First-principles data

- orthorhombic Bi3C2La7 (Cmmm): r2SCAN+rVV10 wavelength (dip in reflectance) 740 nm, reflectance (dip in reflectance) 37 %
- cubic Ga2LiPd (Fm-3m): r2SCAN nearest neighbours (Li–Ga) 2.64 Å, nearest neighbours (Pd–Ga) 2.64 Å
- monoclinic B3CsF12Pb (Cm): r2SCAN electrons per atom (filled shells, Cs 5p) 6.0, band centre from the valence band top (filled shells, Cs 5p) -4.02 eV, electrons per atom (filled shells, Pb 6s) 1.9, band centre from the valence band top (filled shells, Pb 6s) -3.25 eV, electrons per atom (filled shells, Pb 6p) 0.6, band centre from the valence band top (filled shells, Pb 6p) -2.96 eV
- tetragonal Ca2PbSnTe4 (I4/mmm): r2SCAN+rVV10 shifted to the HSE06 gap refractive index at long wavelengths 4.05, electronic permittivity 16.4, refractive index at 589 nm 4.78, birefringence at long wavelengths 0.242, birefringence at 589 nm 0.613, onset of direct absorption at 1 per μm 0.87 eV
- orthorhombic AgCa6Cu2 (Immm): r2SCAN energy of formation -0.1 eV/atom
- tetragonal In5MgSc4 (P4/mmm): r2SCAN permittivity at 633 nm (ε1) 3.8, permittivity at 633 nm (ε2) 21
- monoclinic CrS4Te (P2/m): r2SCAN+rVV10 net moment 0.0 μB/atom
- monoclinic Pd2Yb5 (C2/c): r2SCAN electrons per atom (filled shells, Yb 5d) 1.5, band centre from the Fermi level (filled shells, Yb 5d) -1.94 eV, electrons per atom (filled shells, Yb 4f) 13.8, band centre from the Fermi level (filled shells, Yb 4f) -0.29 eV, electrons per atom (filled shells, Pd 4d) 9.3, band centre from the Fermi level (filled shells, Pd 4d) -3.49 eV
- ScMgIrPd (P4mm): r2SCAN mean Bader charge (Sc) 1.61 e, mean Bader charge (Mg) 1.60 e, mean Bader charge (Ir) -1.84 e, mean Bader charge (Pd) -1.37 e
- orthorhombic CuS3SbTl (Cmcm): r2SCAN volume 22 Å³/atom
- trigonal CoCuSb2 (P-3m1): r2SCAN mean Bader basin volume (Co) 12.7 Å³, mean Bader basin volume (Cu) 13.4 Å³, mean Bader basin volume (Sb) 22.6 Å³
- monoclinic Br2ClHRb4 (P2/m): HSE06 calculated least direct gap 4.84 eV, calculated band gap with spin-orbit coupling 4.68 eV
- triclinic Ca2CuF8Pb (P-1): r2SCAN+U sizes of spin moments (with spin-orbit coupling, Cu) 0.79 μB, net spin moment (with spin-orbit coupling) 1.00 μB per formula unit
- orthorhombic AgInLa2S5 (Cmc21): HSE06 calculated band gap 2.2 eV
- tetragonal Br10NRe2Tl3 (I4/mmm): r2SCAN+rVV10 electrons per atom (filled shells, Tl 6s) 2.0, band centre from the valence band top (filled shells, Tl 6s) -3.65 eV, electrons per atom (filled shells, Tl 6p) 0.6, band centre from the valence band top (filled shells, Tl 6p) -2.36 eV, electrons per atom (filled shells, Re 5d) 5.0, band centre from the valence band top (filled shells, Re 5d) -3.31 eV
- rhombohedral InNY2 (R-3m): r2SCAN permittivity at 633 nm (ε1) 3.4, permittivity at 633 nm (ε2) 14
- SrSb2O6 (P63/mcm): r2SCAN gap slope with pressure 42.6 meV/GPa, calculated gap slope with log volume -3.98 eV, calculated least direct gap slope with log volume -5.32 eV, hydrostatic bulk modulus 93.5 GPa
- triclinic AgOZr6 (P-1): r2SCAN states at the Fermi level per eV per atom of its element (Zr 4d) 0.94, states at the Fermi level per eV per atom of its element (Ag 4d) 0.13, states at the Fermi level per eV per atom of its element (O 2p) 0.034
- cubic CoMn7 (Im-3m): r2SCAN (remark: metallic, and in good metals electrons carry most of the heat) bulk over shear modulus 1.54, longitudinal sound speed 5.02 km/s, transverse sound speed 2.97 km/s, mean sound speed 3.29 km/s, Debye temperature 407 K, minimum lattice thermal conductivity 1.1 W/(m K)
- orthorhombic Li2MnO12P4 (Pnma): r2SCAN+U shifted to the HSE06 gap refractive index at 589 nm (along a) 1.62, refractive index at 589 nm (along b) 1.59, refractive index at 589 nm (along c) 1.61
- monoclinic CaI4Sr (P2/m): r2SCAN + spin-orbit coupling valence spin splitting 0.00 meV, valence spin splitting coefficient α 0.00 eV Å, conduction spin splitting 0.00 meV, conduction spin splitting coefficient α 0.00 eV Å
- tetragonal IrRh5 (P4/mmm): r2SCAN reflectance (450 nm) 77 %, reflectance (550 nm) 82 %, reflectance (633 nm) 82 %, reflectance (650 nm) 82 %
- Sc5FeZn4 (P4/mmm): r2SCAN largest spin moment within a sphere 2.40 μB
- monoclinic Ag4Li2Pd3 (C2/m): r2SCAN energy of formation -0.2 eV/atom